formula, space group, system, functional, remark, result
MgBeSi2As4, No. 82, "biaxial ε∥ = -1%, (001) plane", r²SCAN, doubtful, electron band mass 0.36 m_e
Mg2TiPb, No. 123, -, SG4, without LO-TO splitting, highest-frequency Γ mode without LO–TO splitting 281 cm^-1
CsCuF6, No. 148, "biaxial ε∥ = +1%, (10-10) plane", r²SCAN, -, atomic volume 16.6 Å3/atom
AlTaNi2, No. 123, -, RPA@r2SCAN, -, heat of formation -0.40 eV/atom